Computed values

At the PBEsol+DMFT level, PbMnF6 (lead manganese fluoride) [R-3] shows a maximum long-time d-shell magnetic moment in the paramagnetic phase of 2.971 Bohr magnetons and a maximum equal-time d-shell moment of 3.118 Bohr magnetons.
According to PBEsol+DMFT, half-Heusler FeSbTa [F-43m] (+1.6% (111) biaxial strain) has a maximum long-time d-shell magnetic moment in the paramagnetic phase of 0.000 Bohr magnetons and a maximum equal-time d-shell moment of 1.653 Bohr magnetons.
At the PBEsol+DMFT level, Zr3Nb3N4 (zirconium niobium nitride) [R32] (cell parameters taken from Zr3Mo3N4) shows a maximum long-time d-shell magnetic moment in the paramagnetic phase of 0.021 Bohr magnetons, a maximum equal-time d-shell moment of 1.642 Bohr magnetons and a quasiparticle mass enhancement of 1.034.
According to PBEsol+DMFT, cubic perovskite FeO3Sr [Pm-3m] has a maximum long-time d-shell magnetic moment in the paramagnetic phase of 3.703 Bohr magnetons and a maximum equal-time d-shell moment of 3.871 Bohr magnetons.
According to PBEsol+DMFT, intermetallic Mn2SnNi9 [P-3m1] has a maximum long-time d-shell magnetic moment in the paramagnetic phase of 3.522 Bohr magnetons and a maximum equal-time d-shell moment of 3.687 Bohr magnetons.
At the PBEsol+DMFT level, AgH6KRbRh [P3m1] shows a maximum long-time d-shell magnetic moment in the paramagnetic phase of 0.000 Bohr magnetons and a maximum equal-time d-shell moment of 1.069 Bohr magnetons.
According to PBEsol+DMFT, intermetallic Fe7Co [Im-3m] has a maximum long-time d-shell magnetic moment in the paramagnetic phase of 2.064 Bohr magnetons and a maximum equal-time d-shell moment of 2.486 Bohr magnetons.
At the PBEsol+DMFT level, intermetallic CrCu4In [F-43m] shows a maximum long-time d-shell magnetic moment in the paramagnetic phase of 4.208 Bohr magnetons and a maximum equal-time d-shell moment of 4.312 Bohr magnetons.
According to PBEsol+DMFT, Hf2Co4AgAu [I4/mmm] has a maximum long-time d-shell magnetic moment in the paramagnetic phase of 0.378 Bohr magnetons, a maximum equal-time d-shell moment of 1.438 Bohr magnetons and a quasiparticle mass enhancement of 1.706.
According to PBEsol+DMFT, intermetallic Mo3Rh2Ni [P-6m2] has a maximum long-time d-shell magnetic moment in the paramagnetic phase of 0.109 Bohr magnetons, a maximum equal-time d-shell moment of 1.786 Bohr magnetons and a quasiparticle mass enhancement of 1.198.
At the PBEsol+DMFT level, In2MnCdF6 (indium manganese cadmium fluoride) [Fm-3m] (remark: not the ground state) shows a maximum long-time d-shell magnetic moment in the paramagnetic phase of 4.900 Bohr magnetons and a maximum equal-time d-shell moment of 4.910 Bohr magnetons.
According to PBEsol+DMFT, LaCo2Ge2 [I4/mmm] has a maximum long-time d-shell magnetic moment in the paramagnetic phase of 0.285 Bohr magnetons, a maximum equal-time d-shell moment of 1.441 Bohr magnetons and a quasiparticle mass enhancement of 1.419.